r2SCAN meta-GGA run on PdHgCu3 (C2/c, monoclinic) finished: theoretical density = 11.86 g/cm3, mean nearest-neighbor separation = 2.622 Å, unit cell dimension a = 4.524 Å, lattice parameter b = 14.07 Å, c lattice constant = 4.530 Å, interaxial angle β in the conventional cell = 104.8 deg
HSE06+D3 run on C4H5BrIN3 (P-1, triclinic) finished: theoretical density = 2.508 g/cm3, mean nearest-neighbor separation = 1.266 Å, unit cell dimension a = 6.127 Å, lattice parameter b = 7.845 Å, c lattice constant = 8.689 Å, average I-site bond length (first coordination sphere) = 2.377 Å
DFT (PBEsol) run on MnCo3Pd (Imm2) (remark: doubtful) finished: theoretical density = 10.00 g/cm3, mean nearest-neighbor separation = 2.409 Å, unit cell dimension a = 2.527 Å, lattice parameter b = 3.465 Å, c lattice constant = 12.82 Å, mean distance between the manganese site and the 12 closest atoms = 2.470 Å
r2SCAN meta-GGA run on Ta3Co4Ge4 (Immm, orthorhombic) finished: theoretical density = 11.83 g/cm3, mean nearest-neighbor separation = 2.409 Å, unit cell dimension a = 3.750 Å, lattice parameter b = 6.462 Å, c lattice constant = 12.39 Å, average Ta-site bond length (first coordination sphere) = 2.739 Å
HSE06+D3 run on C18H12IN3O3 (P-1) finished: theoretical density = 1.852 g/cm3, mean nearest-neighbor separation = 1.205 Å, unit cell dimension a = 5.579 Å, lattice parameter b = 7.908 Å, c lattice constant = 18.58 Å, average I-site bond length (first coordination sphere) = 2.090 Å
r2SCAN+D3(BJ) run on Br (C2/m) finished: theoretical density = 3.930 g/cm3, mean nearest-neighbor separation = 2.318 Å, unit cell dimension a = 7.061 Å, lattice parameter b = 4.057 Å, c lattice constant = 5.256 Å, average Br-site bond length (first coordination sphere) = 2.318 Å [experiment: Br2 (solid, Cmce): density = 4.05 g/cm³]
r2SCAN meta-GGA run on NbVN2 (Fdd2, orthorhombic) finished: theoretical density = 7.305 g/cm3, mean nearest-neighbor separation = 2.108 Å, unit cell dimension a = 5.703 Å, lattice parameter b = 11.06 Å, c lattice constant = 9.907 Å
r2SCAN meta-GGA run on SrCaPd2Al4Si2 (C2, monoclinic) finished: theoretical density = 4.394 g/cm3, mean nearest-neighbor separation = 2.645 Å, unit cell dimension a = 5.910 Å, lattice parameter b = 11.00 Å, c lattice constant = 5.875 Å, interaxial angle β in the conventional cell = 92.90 deg
DFT (PBEsol) run on Sn3N4 (Pnma, orthorhombic) finished: theoretical density = 7.696 g/cm3, mean nearest-neighbor separation = 2.116 Å, unit cell dimension a = 10.28 Å, lattice parameter b = 3.259 Å, c lattice constant = 10.62 Å, average Sn-site bond length (first coordination sphere) = 2.291 Å [experiment: Sn3N4 (γ, spinel, Fd-3m): density = 7.42 g/cm³]
DFT (PBEsol) run on Ni4AgSe8 (F-43m, cubic) finished: theoretical density = 6.339 g/cm3, mean nearest-neighbor separation = 2.382 Å, unit cell dimension a = 10.07 Å, mean distance between the silver site and the 4 closest atoms = 2.480 Å
DFT (PBEsol) run on Na2TaBiS6 (R-3, rhombohedral) finished: theoretical density = 4.575 g/cm3, mean nearest-neighbor separation = 2.509 Å, unit cell dimension a = 6.904 Å, c lattice constant = 16.57 Å, mean distance between the sulfur site and the 3 closest atoms = 2.619 Å
r2SCAN meta-GGA run on HfTaW2O8 (C2/m, monoclinic) finished: theoretical density = 10.11 g/cm3, mean nearest-neighbor separation = 2.016 Å, unit cell dimension a = 9.836 Å, lattice parameter b = 5.822 Å, c lattice constant = 4.905 Å, interaxial angle β in the conventional cell = 91.17 deg
r2SCAN meta-GGA run on half-Heusler YNiSb, under biaxial strain of +0.8% in the (001) plane finished: theoretical density = 6.961 g/cm3, mean nearest-neighbor separation = 2.753 Å, minimum first-shell coordination distance d_min of Ni = 2.753 Å, distance from nickel to the furthest atom in its first coordination sphere = 2.753 Å, strain component in the direction normal to (001) = -0.348 %
DFT (PBEsol) run on FePt4AgGa2 (P4/mmm, tetragonal) (remark: not the ground state) finished: theoretical density = 15.42 g/cm3, mean nearest-neighbor separation = 2.668 Å, unit cell dimension a = 3.993 Å, c lattice constant = 7.317 Å, mean distance between the platinum site and the 14 closest atoms = 2.877 Å
r2SCAN meta-GGA run on Nb2TiTaC4 (P3m1) finished: theoretical density = 7.522 g/cm3, mean nearest-neighbor separation = 2.105 Å, unit cell dimension a = 3.646 Å, c lattice constant = 8.874 Å, mean distance between the tantalum site and the 4 closest atoms = 2.125 Å
DFT (PBEsol) run on Fe5Pt4Pd (Pmmm, orthorhombic) finished: theoretical density = 14.49 g/cm3, mean nearest-neighbor separation = 2.650 Å, unit cell dimension a = 2.681 Å, lattice parameter b = 3.713 Å, c lattice constant = 13.42 Å, mean distance between the palladium site and the 12 closest atoms = 2.667 Å
r2SCAN meta-GGA run on In7P2AsSb4 (R3m) finished: theoretical density = 5.380 g/cm3, mean nearest-neighbor separation = 2.687 Å, unit cell dimension a = 4.462 Å, c lattice constant = 76.66 Å, mean distance between the indium site and the 4 closest atoms = 2.737 Å
r2SCAN meta-GGA run on NaPbHfNbO6 (F-43m, cubic) finished: theoretical density = 7.526 g/cm3, mean nearest-neighbor separation = 2.164 Å, unit cell dimension a = 8.080 Å, mean distance between the lead site and the 12 closest atoms = 2.857 Å
r2SCAN meta-GGA run on AgCu2Sb4 (R-3m, rhombohedral) finished: theoretical density = 7.613 g/cm3, mean nearest-neighbor separation = 2.706 Å, unit cell dimension a = 4.209 Å, c lattice constant = 30.79 Å, average Sb-site bond length (first coordination sphere) = 2.833 Å
r2SCAN meta-GGA run on HfRuIn5 (P4/mmm, tetragonal) finished: theoretical density = 9.426 g/cm3, mean nearest-neighbor separation = 2.834 Å, unit cell dimension a = 4.536 Å, c lattice constant = 7.309 Å, mean distance between the ruthenium site and the 8 closest atoms = 2.715 Å
DFT (PBEsol) run on UCuP2 (P4/nmm, tetragonal) finished: theoretical density = 9.487 g/cm3, mean nearest-neighbor separation = 2.547 Å, unit cell dimension a = 3.685 Å, c lattice constant = 9.371 Å, average P-site bond length (first coordination sphere) = 2.604 Å [experiment: UCuP2 (tetragonal): density = 9.01 g/cm³]
r2SCAN meta-GGA run on NbCrMo2C2N2 (P-3m1, trigonal) finished: theoretical density = 8.080 g/cm3, mean nearest-neighbor separation = 2.139 Å, unit cell dimension a = 2.870 Å, c lattice constant = 22.41 Å, mean distance between the niobium site and the 6 closest atoms = 2.231 Å
DFT (PBEsol) run on Cu2MgI4 (Cmmm) finished: theoretical density = 5.892 g/cm3, mean nearest-neighbor separation = 2.850 Å, unit cell dimension a = 8.070 Å, lattice parameter b = 11.38 Å, c lattice constant = 4.045 Å, mean distance between the copper site and the 6 closest atoms = 2.853 Å
DFT (PBEsol) run on Sn2Zn3S3Se2 (R3m, rhombohedral) finished: theoretical density = 4.626 g/cm3, mean nearest-neighbor separation = 2.469 Å, unit cell dimension a = 3.894 Å, c lattice constant = 56.39 Å, mean distance between the zinc site and the 4 closest atoms = 2.390 Å
r2SCAN meta-GGA run on MgGeP2 (I-42d) finished: theoretical density = 3.000 g/cm3, mean nearest-neighbor separation = 2.382 Å, unit cell dimension a = 5.757 Å, c lattice constant = 10.62 Å, mean distance between the magnesium site and the 4 closest atoms = 2.536 Å [experiment: MgGeP2 (sphalerite, F-43m): density = 2.92 g/cm³ (298 K, X-ray)]
HSE06 hybrid DFT run on Ga2ScAlO6 (C2/m) finished: theoretical density = 5.050 g/cm3, mean nearest-neighbor separation = 1.850 Å, unit cell dimension a = 9.057 Å, lattice parameter b = 5.344 Å, c lattice constant = 4.857 Å, interaxial angle β in the conventional cell = 120.7 deg
r2SCAN+D3(BJ) run on CaSn2Cd3O6 (P4mm) finished: theoretical density = 5.381 g/cm3, mean nearest-neighbor separation = 2.208 Å, unit cell dimension a = 4.111 Å, c lattice constant = 12.98 Å, mean distance between the cadmium site and the 4 closest atoms = 2.206 Å
DFT (PBEsol) run on CrMn2Co (Fm-3m, cubic), under biaxial strain of +0.8% in the (110) plane (remark: doubtful) finished: theoretical density = 8.122 g/cm3, mean nearest-neighbor separation = 2.436 Å, minimum first-shell coordination distance d_min of Mn = 2.435 Å, distance from manganese to the furthest atom in its first coordination sphere = 2.460 Å, strain component in the direction normal to (110) = -0.511 %
DFT (PBEsol) run on Ti3NbCo4 (R-3m, rhombohedral) finished: theoretical density = 7.610 g/cm3, mean nearest-neighbor separation = 2.460 Å, unit cell dimension a = 4.101 Å, c lattice constant = 21.22 Å, mean distance between the niobium site and the 14 closest atoms = 2.774 Å
HSE06 hybrid DFT run on Li5PO (P4/mmm, tetragonal) finished: theoretical density = 1.772 g/cm3, mean nearest-neighbor separation = 2.258 Å, unit cell dimension a = 3.704 Å, c lattice constant = 5.578 Å, mean distance between the oxygen site and the 8 closest atoms = 2.163 Å
r2SCAN meta-GGA run on Sc4NiPt2Co (R-3m) finished: theoretical density = 8.582 g/cm3, mean nearest-neighbor separation = 2.770 Å, unit cell dimension a = 4.548 Å, c lattice constant = 22.28 Å, mean distance between the cobalt site and the 8 closest atoms = 2.778 Å
r2SCAN meta-GGA run on Ag5Al4 (P63/mcm, hexagonal) finished: theoretical density = 7.233 g/cm3, mean nearest-neighbor separation = 2.669 Å, unit cell dimension a = 7.785 Å, c lattice constant = 5.663 Å, shortest interatomic distance involving Ag = 2.588 Å